First-principles data

r2SCAN gives tetragonal CaLaPd5Ge2 (P4/mmm) a compression modulus of 105 GPa.

r2SCAN+rVV10 predicts that tetragonal Cs2CuBr7 (I4/mmm) has a second-order elastic constant C11 of 28.6 GPa, a second-order elastic constant C12 of 22.0 GPa, a second-order elastic constant C13 of 3.1 GPa, a second-order elastic constant C33 of 38.0 GPa, a second-order elastic constant C44 of 5.0 GPa and a second-order elastic constant C66 of 15.7 GPa.

r2SCAN predicts that tetragonal La5Au2Sb (I4/mcm) has a ρλ along the worst axis of 38.2 ×10⁻¹⁶ Ω m² and a charge-current spin polarization Pj of -6 %.

r2SCAN gives hexagonal SrZn2 (P6/mmm) a principal component of the electric field gradient at the strontium site of -2.46 ×10²¹ V/m², an EFG asymmetry parameter η at the Sr site of 0.00, an unsigned quadrupole coupling constant (QCC) of Sr of 18.1 MHz, a max. NQR freq. (Sr) of 3.02 MHz, a principal component of the electric field gradient at the zinc site of 6.82 ×10²¹ V/m² and an EFG asymmetry parameter η at the Zn site of 0.00.